First-principles data

crystal & symmetry & case & theory & calculated smallest direct gap [eV] \\
\hline
NaC(110) slab & I4$_{1}$/acd & film thickness 4.8 Å & HSE06@PBE & 4.799 \\
HgZnSe$_{2}$(11$\bar{2}$0) slab & P3m1 & film thickness 8.3 Å & revPBE & 1.312 \\